First-principles data

According to r2SCAN+rVV10, H2 adsorbed on a full inhibitor layer of pyridine (bound by pyridine → C5H4N* + H*; 3.8 per nm²) on clean (001) surface of C54-type TiSi₂ (lateral cell area: 1.57 nm²) (remark: the slab has a lower form) has a shortest distance from the molecule's H to the surface's Ti of 1.92 Å, an elongation of the molecule's most stretched H-H bond on adsorption of 10 % and a net Bader charge of the adsorbed molecule of -0.16 e.
According to r2SCAN+rVV10, bis(ethylcyclopentadienyl)ruthenium adsorbed on a full inhibitor layer of iodoethane (bound by EtI → C2H5* + I*; 1.7 per nm²), less one molecule per cell, on clean TiN(100) surface (lateral cell area: 1.78 nm²) has a shortest distance from the molecule's H to the surface's Ti of 2.33 Å, a height of the precursor's Ru above the undisturbed layer's top heavy atom of 1.8 Å and a net Bader charge of the adsorbed molecule of -0.01 e.